DFT results

[GFN1-xTB (tight binding)] Cu4Br3Cl in Pm-3m: Hill-averaged shear modulus G_H = 23.01 GPa, isotropic Young's modulus in the Voigt–Reuss–Hill (VRH) scheme = 62.27 GPa, elastic stiffness constant C11 = 112.8 GPa, elastic stiffness constant C12 = 49.62 GPa, elastic stiffness constant C44 = 18.57 GPa